First-principles data

According to r2SCAN molecular dynamics, one impact of a neutral 25 eV Ar atom on W(110) with 14.2 nm⁻² of F added to the clean surface (along the surface normal, aiming point 0.1 Å from the uppermost W atom, trajectory missing F 1.6 Å above the top by 1.27 Å and F 1.6 Å above the top by 1.48 Å, 0 K slab, at the instant of maximum force on the projectile) (remark: one trajectory, not a mean) has a force on the bombarding species of 24.9 eV/Å, a distance r from the incident particle to the nearest W atom of 1.83 angstrom, a projectile position along the inward surface normal, with the highest host atom as zero of -1.76 angstrom and an E_kin of the projectile of 0.47 eV.
According to r2SCAN molecular dynamics, one impact of a neutral 25 eV Ar atom on Si(111), with one H on each top Si atom, after 5.2 exchanges per nm² of H for F (incident along the normal, on a line that passes 1.28 Å from F 1.6 Å above the top and 1.25 Å from Si 0.1 Å below the top, slab at 0 K, at the moment of the greatest force on the projectile) (remark: one trajectory, not a mean) has a force on the bombarding species of 15.2 eV/Å, a distance r from the incident particle to the nearest F atom of 1.76 angstrom, a projectile position along the inward surface normal, with the highest host atom as zero of -2.37 angstrom and an E_kin of the projectile of 18.41 eV.
According to r2SCAN molecular dynamics, one impact of a neutral 35 eV Ar atom on (100) face of Si0.5Ge0.5 with a dimer reconstruction of 2×1 periodicity and one chemisorbed chlorine per dimer atom (at normal incidence, aiming point 0.1 Å from the highest-lying atom (Cl), impact line 0.10 Å from Cl 2.0 Å higher than the top and 0.75 Å from Ge at the top, slab temperature 0 K, at the maximum of the force on the projectile) (remark: one trajectory, not a mean) has a force on the bombarding species of 53.0 eV/Å, a distance r from the incident particle to the nearest Cl atom of 1.45 angstrom, a projectile position along the inward surface normal, with the highest host atom as zero of -3.27 angstrom and an E_kin of the projectile of 9.86 eV.
According to r2SCAN molecular dynamics, one impact of a neutral 15 eV Ar atom on clean TiN(100) surface (incident along the normal, aimed at a point 0.1 Å from the highest Ti atom, on a line that passes 0.10 Å from Ti 0.2 Å below the top and 0.10 Å from N 2.2 Å below the top, slab at 0 K, at the moment of the greatest force on the projectile) (remark: one trajectory, not a mean) has a force on the bombarding species of 34.9 eV/Å, a distance r from the incident particle to the nearest Ti atom of 1.66 angstrom, a projectile position along the inward surface normal, with the highest host atom as zero of -1.33 angstrom and an E_kin of the projectile of 1.48 eV.